With r²SCAN+rVV10, we obtain for the reaction Si2H6(g) + H* → SiH3* + SiH4(g) (exchange with a surface group; the molecule's Si atom gives one of its own H atoms to the leaving group, and takes the surface's) at a surface Si atom on Si(001)-(2×1)-H surface with the in-plane lattice strained −3.0% from its unstrained value (2.22 nm² cell) a lower bound on the transition state's imaginary frequency of 57 cm-1. Calculations on the etch step (*O)SiF3 + HF(g) + NH3(g) → *OH + NH3(g) + SiF4(g) (HF breaking the last Si-O back bond, with NH3 as the proton's relay; once the site has reacted with 2 HF) on α-cristobalite SiO2(101) with 4.9 F per nm² (1.63 nm² cell) with r²SCAN+rVV10 (remark: the saddle covers only a later part of the step; so low a frequency is only rough) yield a lower bound on the transition state's imaginary frequency of 81 cm-1. Calculations on the reaction Si3H8(g) + H* → SiH3* + Si2H6(g) (exchange with a surface group; the molecule's Si atom gives one of its own H atoms to the leaving group, and takes the surface's) at a surface Si atom on H-covered Si(001)-2×1, with one Ge atom just under the site (2.36 nm² cell) with r²SCAN+rVV10 yield a lower bound on the transition state's imaginary frequency of 43 cm-1. Calculations on the etch step COF2(g) → COF (on 1 O and 1 Ti) + F (on 1 Ti) (COF2 breaking its C-F bond) on clean TiO2 anatase (101) (1.16 nm² cell) with r²SCAN+rVV10 (remark: the saddle covers only a later part of the step; so low a frequency is only rough) yield a lower bound on the transition state's imaginary frequency of 120 cm-1.